- amorphous form of InGaZnO4, Zn atom (bonded to 4 O; 3.03 Å from the defect) at an O vacancy holding two H (charge +2; as one H on metal and a hydroxyl; the missing O was bonded to 3 In and 1 Zn; nearest metals In at 2.0 Å, In at 2.3 Å, In at 2.4 Å, Zn at 2.4 Å and Zn at 3.0 Å): HSE06 on r2SCAN geometries (remark: such values missed their lab check; a learned potential made the glass) quadrupole coupling C_Q of ⁶⁷Zn -15.8 MHz